Simulation summary

formula  space group  functional  shear modulus [GPa]  Young's modulus [GPa]  Poisson ratio  density [g/cm³]  hydrostatic bulk modulus [GPa]  universal anisotropy index
Sm2CoGa8  P4/mmm  r2SCAN  52.8  131  0.24  7.58  83.1  0.05